DFT results

Compound, Space group, Functional, Remark, Energy of mixing from Mn and Co in the Fm-3m structure [meV/atom]
Mn3Co, Pm-3m, SCAN, doubtful: it includes the strain energy of another functional's geometry, 56.96
CoMn, P4/mmm, DFT (PBEsol), doubtful: the cell and its end members may not have kept one structure, -24.36